First-principles data

bare β-Si3N4(10-10), etch step HF(g) → F (on 1 Si) + H (on 1 N), with the surface's N-Si parted (HF splitting its H-F bond, starting over Si and N), 1.32 nm² cell by HSE06-D3(BJ)//r²SCAN+rVV10 (remark: not checked against measurements; other bonds change too) → reaction energy of the same dissociation, from separated reactants to the lowest product found (bonding may differ from the equation) -4.68 eV
fluorinated wurtzite ZnO(0001), with 5.6 bridging F per nm², etch step *ZnF + HF(g) → *ZnF-F + H (on 1 O), where F is shared with Zn and Zn (HF splitting its H-F bond), at a site with one Zn that starts bonded to O at 1.93, O at 1.93, O at 1.94 and F at 2.07 Å, 1.08 nm² cell by r²SCAN+rVV10 (remark: not checked against measurements; other bonds change too; the polar slab has an unscreened field) → reaction energy of the same dissociation, from separated reactants to the lowest product found (bonding may differ from the equation) -1.01 eV